Simulation summary

Q: What does scalar-relativistic Hartree-Fock give for the sulfur–rhenium neutral-atom pair in isolation (lowest-energy state found, with respect to the isolated atoms) (remark: not checked against measurements)?
A: The E_int at R = 0.25 Å is 11052.2 eV, the E_int at R = 0.3 Å is 7047.1 eV, the E_int at R = 0.35 Å is 4717.9 eV, the E_int at R = 0.4 Å is 3272.0 eV, the E_int at R = 0.45 Å is 2310.8 eV and the E_int at R = 0.5 Å is 1659.7 eV.

Q: What does scalar-relativistic ωB97M-V give for the bromine–lutetium neutral-atom pair in isolation (lowest-energy state found, with respect to the isolated atoms) (remark: not checked against measurements)?
A: The E_int at R = 0.8 Å is 509.7 eV, the E_int at R = 0.9 Å is 316.9 eV, the E_int at R = 1 Å is 201.1 eV, the E_int at R = 1.1 Å is 129.5 eV, the E_int at R = 1.2 Å is 85.41 eV and the E_int at R = 1.3 Å is 56.93 eV.

Task: estimate the scalar-relativistic PBE0 result for the cadmium–tungsten neutral-atom pair in isolation (lowest-energy state found, with respect to the isolated atoms) (remark: not checked against measurements; lacks spin-orbit coupling, which matters here).
Answer: E_int at R = 1.1 Å 168.0 eV, E_int at R = 1.2 Å 109.5 eV, E_int at R = 1.3 Å 72.59 eV, E_int at R = 1.4 Å 48.81 eV, E_int at R = 1.5 Å 33.19 eV and E_int at R = 1.6 Å 22.54 eV

Q: What does scalar-relativistic Hartree-Fock give for an isolated neutral Ru–Ru atom pair (lowest-energy state found, with respect to the isolated atoms) (remark: not checked against measurements)?
A: The E_int at R = 1.3 Å is 41.72 eV, the E_int at R = 1.4 Å is 25.38 eV, the E_int at R = 1.5 Å is 15.95 eV, the E_int at R = 1.6 Å is 10.76 eV, the E_int at R = 1.8 Å is 6.262 eV and the E_int at R = 2 Å is 3.376 eV.

Q: What does scalar-relativistic LDA give for an isolated pair of neutral Lu and Pt atoms (lowest electronic state found, relative to the separate atoms) (remark: not checked against measurements)?
A: The E_int at R = 0.45 Å is 7324.8 eV, the E_int at R = 0.5 Å is 5148.6 eV, the E_int at R = 0.6 Å is 2601.5 eV, the E_int at R = 0.7 Å is 1406.6 eV, the E_int at R = 0.8 Å is 794.6 eV and the E_int at R = 0.9 Å is 460.5 eV.

Q: What does scalar-relativistic MP2 give for the manganese–tungsten neutral-atom pair in isolation (lowest-energy state found, with respect to the isolated atoms) (remark: not checked against measurements)?
A: The E_int at R = 0.4 Å is 4574.5 eV, the E_int at R = 0.45 Å is 3177.9 eV, the E_int at R = 0.5 Å is 2269.8 eV, the E_int at R = 0.6 Å is 1222.2 eV, the E_int at R = 0.7 Å is 668.4 eV and the E_int at R = 0.8 Å is 367.9 eV.

Task: estimate the scalar-relativistic ωB97M-V result for an isolated pair of neutral Li and Ir atoms (lowest electronic state found, relative to the separate atoms) (remark: not checked against measurements).
Answer: E_int at R = 0.4 Å 716.8 eV, E_int at R = 0.45 Å 512.0 eV, E_int at R = 0.5 Å 372.5 eV and E_int at R = 0.6 Å 207.1 eV

Task: estimate the scalar-relativistic CCSD(T) result for the beryllium–antimony neutral-atom pair in isolation (lowest-energy state found, with respect to the isolated atoms) (remark: not checked against measurements).
Answer: E_int at R = 0.4 Å 833.1 eV, E_int at R = 0.45 Å 619.8 eV, E_int at R = 0.5 Å 472.9 eV, E_int at R = 0.6 Å 281.1 eV, E_int at R = 0.7 Å 169.1 eV and E_int at R = 0.8 Å 104.6 eV